Calculated properties

[DFT-PBEsol] Rh3Cu in No. 139, (100) surface plane, 5.6 Å thick layer (remark: doubtful): density of states within about 0.2 eV of the Fermi level = 1.756 states/eV per atom
[TM] PdNiCuIn2 in No. 156: density of states within about 0.2 eV of the Fermi level = 0.546 states/eV per atom
[DFT-HSE06] NiAgZn4, thin (100)-oriented layer, ~13 Å thick ({001} of the parent tetragonal lattice), outermost Zn replaced by Cd: density of states within about 0.2 eV of the Fermi level = 0.314 states/eV per atom
[DFT-PBEsol] MgLa4Cu in P4/mmm, (101) surface, 10.6 Å film: density of states within about 0.2 eV of the Fermi level = 1.231 states/eV per atom
[DFT-PBEsol] BaIr2In5 in No. 71, (100) surface plane, 8.7 Å thick layer: density of states within about 0.2 eV of the Fermi level = 0.611 states/eV per atom
[DFT-PBEsol] CaCoSb2, thin (101)-oriented layer, around 8 Å in thickness, indices relative to the ordered structure's axes, outermost Sb exchanged for P: density of states within about 0.2 eV of the Fermi level = 0.543 states/eV per atom
[vdW-DF2] Nb4AlB in P4/mcc, (101) surface, 5.8 Å film: density of states within about 0.2 eV of the Fermi level = 0.978 states/eV per atom
[DFT (LDA)] Y4Ru2Ag, (0001) film, about 8 Å thick (on the ordered crystal's own axes): density of states within about 0.2 eV of the Fermi level = 0.570 states/eV per atom
[DFT-r2SCAN] GdOs2Si2 in No. 139, (100) surface plane, 8.3 Å thick layer: density of states within about 0.2 eV of the Fermi level = 0.708 states/eV per atom, spin polarisation near the Fermi level = 3.37 %, largest spin moment on one atom = 6.857 μB
[DFT (LDA)] NbPtGe in No. 187, (11-20) surface plane, 6.5 Å thick layer: density of states within about 0.2 eV of the Fermi level = 0.896 states/eV per atom
[vdW-DF-cx] ScHfN in No. 156, (11-20) surface plane, 8.0 Å thick layer: density of states within about 0.2 eV of the Fermi level = 0.847 states/eV per atom
[HSE12s] Ir4Rh4Ni in No. 139, (110) surface plane, 11.3 Å thick layer: density of states within about 0.2 eV of the Fermi level = 0.786 states/eV per atom